DFT results

zinc-blende InP in F-43m, Ni on In's site by r²SCAN+rVV10 with HSE06 band edges (remark: this method missed its lab check) → highest stable charge 0.00 e, lowest stable charge -1 e
non-crystalline In–Ga–Zn oxide with [In]:[Ga]:[Zn] = 1:3:6, O atom (bonded to 1 In, 1 Ga and 2 Zn; 2.63 Å from the defect) at an O vacancy holding one H (charge +1; as H on metal; the missing O was bonded to 1 Ga and 3 Zn; nearest metals Ga at 1.7 Å, Zn at 2.1 Å, Zn at 2.4 Å, Zn at 2.8 Å and Zn at 3.3 Å) by DFT (r2SCAN) (remark: not checked against measurements; a learned potential made the glass; without the cell's charged background, about 0.2 eV higher per unit of positive charge; with the core hole its sign may differ) → initial-state O 1s binding-energy shift (relative to its element's mean in the defect-free film) 0.40 eV, initial-state O 1s binding-energy shift (relative to the same atom without the defect) 0.32 eV
initially bare m-HfO2(-111) after adsorption of 5.3 HBr/nm², 1.31 nm² cell by r²SCAN+rVV10 (remark: a rebuilt layer, which a real surface needn't reach) → highest occupied level of the slab (relative to vacuum) -7.21 eV, lowest unoccupied level of the slab (relative to vacuum) -3.77 eV
oxygen vacancy near the a-HfO2/a-In2O3 interface, 6.5 Å into the amorphous In2O3 from interface 2, total charge 0, reaction: the O vacancy + H2 → 2 H on its cations by RPBE (remark: one path at one site in one model; not checked against measurements) → energy of the initial state relative to the neutral site alone and H2 in the gas 1.44 eV, energy of the transition state relative to the neutral site alone and H2 in the gas 2.03 eV, energy of the final state relative to the neutral site alone and H2 in the gas 1.54 eV
β-Si3N4(0001) with 6.0 OH and 6.0 NH per nm², carrying the product of Ru(dmbd)(CO)3 → Ru(dmbd)(CO)2* + CO, reaction Ru(dmbd)(CO)2* + H2 → Ru(dmbd)(CO)(H2)* + CO, 1.50 nm² cell, gas at 10 Pa by transition-state theory on optB88-vdW//r²SCAN+rVV10 (remark: not checked against measurements; the adsorbed and transition states count from slightly different forms of the surface; the reference surface relaxed to a lower form; the slab has a lower form) → log10 of the net rate per site in s⁻¹, ignoring competing reactions (150 °C) -16.4, log10 of the net rate per site in s⁻¹, ignoring competing reactions (250 °C) -12.7, log10 of the net rate per site in s⁻¹, ignoring competing reactions (350 °C) -10.1, log10 of the net rate per site in s⁻¹, ignoring competing reactions (450 °C) -8.3
breakdown of CHCC already adsorbed on ruthenium (10-15) into CH* and C2* by r²SCAN+rVV10//rev-vdW-DF2 (remark: the same calculation in rev-vdW-DF2 missed its lab check) → activation barrier from the adsorbed reactant 1.10 eV
Ru(C2H4)(CO)⁺ → Ru(C2H4)⁺ + CO (gas phase) by ωB97M-V//ωB97X-D3(BJ) (remark: not checked against measurements; unsure, as CCSD(T) disagrees) → dissociation energy at 0 K 1.58 eV
sphalerite-type ZnO with Sc occupying 4.17% of the cation sublattice and compensating vacancies occupying 2.08% of it, stress-free, one quasi-random Zn45Sc2O48 cell by HSE06 on r²SCAN+rVV10 geometries (remark: not checked against measurements) → energy relative to the wurtzite phase 24.2 meV per formula unit
Bi at the Σ17 (410)[001] symmetric tilt grain boundary in fcc Cu, one solute atom per 0.79 nm² by DFT (r2SCAN) (remark: this method missed its lab check) → segregation energy from a substitutional site in bulk Cu (negative if bound) (most stable site) -1.74 eV
Ti substituting for Ni at the Σ5 (310)[001] symmetric tilt grain boundary in CsCl-type NiAl, 1.29 solute atoms per nm² by LDA + Landauer transport (remark: the same calculation in r2SCAN missed its lab check on pure metals' clean boundaries; what a magnetic solute adds depends strongly on the functional; the functionals differ on the solute's moment; may not be converged; its magnetic state is unsure) → specific resistance added to the clean boundary's 0.401 fΩ m², specific resistance 0.950 fΩ m², mean electron reflection probability 48.9 %, Landauer conductance per area 0.5149 ×10¹⁵ S/m²
a single Rh adatom at an A step (with a square microfacet), with Co in every second site of its edge, of Rh(111) by transition-state theory on r²SCAN+rVV10 with PBEsol's prefactor (remark: this method missed its lab check on barriers; the added element's arrangement is assumed; the prefactor is assumed, and may be tenfold off) → rate per path of descending the step by exchange (25 °C) 5.7e+08 s⁻¹, rate per path of descending the step by exchange (100 °C) 3e+09 s⁻¹, rate per path of descending the step by exchange (250 °C) 2e+10 s⁻¹, rate per path of descending the step by exchange (400 °C) 5.9e+10 s⁻¹
the gas-phase ion-pair formation e⁻ + isoprene → CH3C(CH2)CCH2⁺ + H⁻ + e⁻, parent molecule: 2-methyl-1,3-butadiene by r²SCAN-D4//ωB97X-D3(BJ) (remark: not checked against measurements) → thermochemical threshold energy at 0 K 10.73 eV